First-principles data

crystal  space group  case  theory  ionization energy [eV]
triclinic K4Nb2Si8O23  P-1  (110) face, outermost layer O, subsurface K, KO, Si and O, from the bulk band edges  r2SCAN  6.72
beta-Ga2Se3  Cc  (010) face, outermost layer half a plane of Ga2Se2, subsurface GaSe, from the bulk band edges  HSE06  6.54